Computed values

Within phonons alone in r2SCAN, at 300 K, SrCaRhH<sub>6</sub> in F-43m is found to have an electron mean free path λ at room temperature (r2SCAN) of 17.9 nm.
Within r2SCAN+rVV10, GaZrS<sub>3</sub> in P-3m1 is found to have a mean free path above which phonons carry half of the heat at room temperature (Boltzmann transport, r²SCAN) of 77.7 nm, a Tr(κ<sub>L</sub>)/3 of the isotopically pure material at room temperature (BTE, r2SCAN functional) of 13.99 W m-1 K-1, a 4-phonon to total scattering rate ratio for heat-carrying modes (phonon BTE, r2SCAN, 300 K) of 9 % and a maximum over directions of the lattice thermal conductivity (LTC) at room temperature using r²SCAN with a dispersion correction of 19.1 W m-1 K-1.